Simulation summary

| crystal | space group | system | lab value | functional | result |
|---|---|---|---|---|---|
| Ti2Pt2Se7Te | Pm, no. 6 | - | - | DFT-PBEsol | D(E) averaged from about 0.4 eV below to about 0.4 eV above EF 0.386 states/eV per atom |
| Zr2Zn3Ga3 | Pmmm, no. 47 | Si-for-Ga substitution (next to 2 Ga, 6 Zn and 4 Zr), site fraction 1/12 | - | DFT-PBEsol | D(E) averaged from about 0.4 eV below to about 0.4 eV above EF 0.262 states/eV per atom |
| FeNiAl2 | P4/mmm, no. 123 | Au-for-Ni substitution, site fraction 1/8 | - | DFT (r2SCAN) | D(E) averaged from about 0.4 eV below to about 0.4 eV above EF 0.496 states/eV per atom |
| Sc6ZnAl5 | Cmmm, no. 65 | - | - | DFT-PBEsol | D(E) averaged from about 0.4 eV below to about 0.4 eV above EF 0.508 states/eV per atom; Voigt–Reuss–Hill shear modulus 45.52 GPa; isotropic Young's modulus in the Voigt–Reuss–Hill (VRH) scheme 115.3 GPa; ν_VRH 0.267; polycrystalline longitudinal sound velocity 6.402 km/s; isotropic aggregate VS 3.610 km/s |
| WSnS4 | Cm, no. 8 | Nb-for-W substitution, site fraction 1/6 | - | r2SCAN+rVV10 | D(E) averaged from about 0.4 eV below to about 0.4 eV above EF 0.309 states/eV per atom |
| Sr5As3 | P63/mcm | Ge substituting for As, 1 in 12 | - | DFT (r2SCAN) | D(E) averaged from about 0.4 eV below to about 0.4 eV above EF 0.240 states/eV per atom |
| TiAl3-type Pd3In | I4/mmm | - | - | DFT-PBEsol | D(E) averaged from about 0.4 eV below to about 0.4 eV above EF 0.579 states/eV per atom |
| CrN | I4/mmm, no. 139 | - | CrN (phase not stated): ordered moment 2.36 μB (for Cr, 4.2 K, low-temperature distorted phase, neutron diffraction) | DFT-PBEsol | D(E) averaged from about 0.4 eV below to about 0.4 eV above EF 0.787 states/eV per atom; maximum site-projected spin moment 1.960 μ_B |